Formula	Space group	Case	observed	Functional	Remark	Result
LiInTe2	No. 156	(0001) biaxial strain, ε = +2.25%	unstrained LiInTe2 (tetragonal, I-42d): density = 4.87 g/cm³	DFT-PBEsol	-	lattice parameter along the a axis 4.609 Å; lattice parameter c 7.147 Å; ρ 4.761 g/cc; mean nearest-neighbour (NN) spacing 2.739 Å; smallest first-neighbour distance of tellurium 2.681 Å; maximum first-shell Te–neighbour separation r_max 2.929 Å
ordered Sc0.5Al0.5N	No. 166	-	-	DFT-PBE	-	formation enthalpy -1.46 eV atom⁻¹
SnCuO2	No. 99	-	-	PBE+D3(BJ)	-	bulk modulus B 38 GPa
CrB	Cmcm	-1% uniaxial strain along [010]	unstrained CrB (orthorhombic, Bf type, Cmcm): band gap = 0 eV (metallic, no gap)	WC	-	calculated band gap 0.00 eV
Ga3PAsSb	P3m1	-	-	DFT (LDA)	-	cell volume per atom 23.2 Å³ per atom
Ge2Bi2Se2Te3	No. 8	-	-	DFT-PBE	doubtful: it includes the strain energy of another functional's geometry	formation enthalpy -0.15 eV atom⁻¹
ordered Si0.5Ge2.5N4	No. 6	-	-	PET-MAD-S 1.6 (machine-learned potential)	-	cell volume per atom 12.0 Å³ per atom
CuZnS2	No. 115	-	-	PET-OMat-S (machine-learned potential)	-	min. optical phonon freq. at Γ (imag. as negative) 89.58 cm-1
Hf2ZrTiO8	C222	+0.5% biaxial strain in the (001) plane	-	DFT-PBEsol	-	cell volume per atom 13.4 Å³ per atom
ZrNi4Zn	No. 216	-1.6% axial strain in the [001] direction	-	DFT (LDA)	-	cell volume per atom 12.0 Å³ per atom
L10-ordered MnGa	-	(001) biaxial strain, ε = +1%	-	DFT-PBEsol	-	lattice strain perpendicular to the (001) planes -1.236 %
InS	-	sheet	-	PBE+D2	-	E_vac − E_VBM 6.36 eV
PdInSn	P3m1	-	-	PET-OMat-S (machine-learned potential)	-	Hill shear modulus 22.40 GPa; Hill-averaged Young's modulus 60.17 GPa; C11 92.49 GPa; C12 57.49 GPa; C13 31.98 GPa; C33 150.8 GPa
ordered MgS0.5Se0.5	No. 115	-	-	DFT-PBE	-	calculated band gap 2.76 eV
InSn2	P2	-	-	PBE+D3	-	cell volume per atom 28.4 Å³ per atom
Li2TiWO6	R3	-1.2% uniaxial strain along [0001]	-	hybrid DFT (HSE06)	-	calculated band gap 4.18 eV